DFT results

When monoclinic Co<sub>5</sub>Pd<sub>2</sub>Ni<sub>5</sub> [C2/m] (-1% (010) biaxial strain) is calculated with PBEsol, the density of states within about 0.4 eV of the Fermi level is 1.152 states/eV per atom, the spin polarisation near the Fermi level is -65.98 %, the largest spin moment on one atom is 1.733 μB, the energy relative to the unstrained cell is 2.148 meV/atom and the mean in-plane stress, positive in tension is -3.066 GPa.
When Sc2Co3Al [P63/mmc] is calculated with r2SCAN (remark: doubtful: a missing or small moment may come from starting with too little spin, or none), the density of states within about 0.4 eV of the Fermi level is 1.124 states/eV per atom, the shear modulus (Hill average) is 58.28 GPa, the Young's modulus (Hill average) is 154.6 GPa, the elastic constant C11 is 257.3 GPa, the elastic constant C12 is 88.18 GPa and the elastic constant C13 is 101.3 GPa.
We ran HSE06 on orthorhombic Cu<sub>3</sub>Mo<sub>13</sub> [Amm2] and found that its density of states within about 0.4 eV of the Fermi level is 0.576 states/eV per atom.
We ran r2SCAN on Sc2Fe2CSn2 [C2/m] (spins alternating (010) planes) and found that its density of states within about 0.4 eV of the Fermi level is 0.516 states/eV per atom, its largest spin moment on one atom is 2.519 μB and its energy relative to the ferromagnetic start is 165.3 meV per Fe atom.
When rhombohedral W<sub>7</sub>Co<sub>6</sub> [R-3m] (+2.4% (10-10) biaxial strain) is calculated with SOGGA, the density of states within about 0.4 eV of the Fermi level is 0.958 states/eV per atom.
We ran OFR2 on trigonal NbGe<sub>7</sub>C<sub>8</sub> [P3m1] (remark: doubtful: the average over energy may be far from the value at the Fermi level itself, and can even change the other way) and found that its density of states within about 0.4 eV of the Fermi level is 0.125 states/eV per atom.
When Pd5Ga [Pmmn] is calculated with revTPSS, the density of states within about 0.4 eV of the Fermi level is 0.921 states/eV per atom.
When orthorhombic Mo<sub>2</sub>WCo<sub>5</sub>Ni<sub>4</sub> [Pmm2] (under 6 GPa) is calculated with TM, the density of states within about 0.4 eV of the Fermi level is 1.128 states/eV per atom.
We ran HSE06 on orthorhombic WCu<sub>3</sub> [Immm] and found that its density of states within about 0.4 eV of the Fermi level is 0.429 states/eV per atom.
We ran rev-vdW-DF2 on monoclinic TiMoSe<sub>2</sub>Te<sub>2</sub> [C2/m] and found that its density of states within about 0.4 eV of the Fermi level is 0.720 states/eV per atom.
We ran HSE06 on monoclinic Pd<sub>5</sub>P [C2/m] (constrained to the Pd<sub>5</sub>As lattice) (remark: doubtful: this method may have relaxed the cell to another structure than the given one) and found that its density of states within about 0.4 eV of the Fermi level is 0.344 states/eV per atom.
When Au4Ga4Se7Te [P3m1] is calculated with HSE06+D3(BJ), the density of states within about 0.4 eV of the Fermi level is 0.393 states/eV per atom.